Simulation summary

With r2SCAN meta-GGA, we obtain for lanthanum impurity atoms dissolved in titanium diboride (P6/mmm) (chemical-potential range limited by precipitation of the pure elements or by vacancies forming spontaneously, without other compounds as competing phases) (remark: this method missed its lab check; may not be converged with the cell's size; this route is in doubt) an activation energy for Ti-vacancy-mediated diffusion at equilibrium under Ti-rich conditions, referenced to the most stable site of 10.62 eV and an equilibrium activation energy Q for diffusion via Ti vacancies in the B-rich limit, measured from its lowest-energy site of 7.26 eV.